Calculations on Cs2LiGaI6 in #44 with r2SCAN+rVV10 yield a volume per atom of 43.3 A^3/atom. Calculations on Ni2WO4(O2) in #60 with r2SCAN+U yield a density of 6.75 g/cm^3 and an energy above the lowest-energy combination of other phases of 136 meV per atom. With r²SCAN, we obtain for Sr3LaWN5 in #33 a volume per atom of 18.1 A^3/atom. With r2SCAN+rVV10, we obtain for AgSn2Bi3 in #164 a formation energy per atom of 0.13 eV per atom.